Simulation summary

[DFT-r2SCAN] low-density amorphous InGaZnO₄ (5.24 g/cm³), O atom (bonded to 1 In, 1 Ga and 1 Zn; 3.13 Å from the defect) at an O vacancy holding two H (charge +2; as one H on metal and a hydroxyl; the missing O was bonded to 2 In and 2 Zn; nearest metals Zn at 1.9 Å, Zn at 2.0 Å, In at 2.3 Å, In at 2.7 Å and Ga at 3.5 Å) (remark: not checked against measurements; a learned potential made the glass; without the cell's charged background, about 0.2 eV higher per unit of positive charge; with the core hole its sign may differ): initial-state oxygen 1s core-electron binding energy minus its mean value in the film without defects = 0.17 eV, initial-state O 1s core-level binding energy shift relative to the same atom in the defect-free structure = 0.07 eV